{"compound": "SiHCl2 adsorbed on Si-terminated MnP-type RhSi(011) (axes b < a < c) precovered with 8.8 Cl per nm²", "system": "1.58 nm² cell", "method": "rev-vdW-DF2", "remark": "the layer rearranges into a higher form than its reference, and a lower one may exist; an adsorbed state may be short-lived", "adsorbate net charge from Bader charge analysis [e]": 0.08, "adsorbate-induced work function change [eV]": -0.25, "highest-frequency harmonic mode of the adsorbate [cm⁻¹]": 1569}
{"compound": "reaction Ru(acac)2(CO)2* + H* → Ru(acac)(CO)2* + Hacac* on Al-terminated RuAl(100) precovered with 11.2 H per nm²", "system": "1.61 nm² cell, Hacac: acetylacetone (enol), acac: acetylacetonate", "method": "rev-vdW-DF2", "remark": "this method missed its lab check on clean surfaces' barriers; the barrier may be too low, as DFT didn't follow the whole path; DFT didn't follow the whole path", "activation energy relative to the separately adsorbed reactants [eV]": 2.21}
{"compound": "amorphous HfO2 with 6.7 OH per nm²", "system": "Al atom (in C4H10AlO; bonded to O and C, and to 2 O of the surface) of the adsorbed product of the step O-H* + AlMe2(OiPr) → O-AlMe(OiPr)* + CH4, coverage 0.84 per nm²", "method": "r2SCAN on r2SCAN+rVV10 geometries", "remark": "one small patch, and a learned potential made the glass; the product may have lower forms", "ground-state Bader charge of Al [e]": 2.41, "Bader charge on core-ionised Al, counting the hole's positive charge [e]": 2.74, "adsorbate's uptake of Bader electrons in response to core ionisation (overstates the charge transfer)": 0.30}
{"compound": "single In adatom on free-standing pristine monolayer 1H-MoS2 under 6% biaxial tensile strain", "method": "RPBE on r2SCAN+rVV10 geometries", "remark": "the same calculation in r2SCAN+rVV10 missed its lab check", "E_ads at the most favorable site, referenced to the isolated atom, positive for binding [eV]": 1.51, "transition-state energy relative to the isolated atom, for passage through the sheet [eV]": 2.42}